[PW91] TiSiC2 in #186, -1.5% uniaxial strain along [1-100]: CBM effective mass = 0.39 m₀
[DFT-PBE] KHSO4 (potassium bisulfate) in #14: calculated direct band gap = 5.748 eV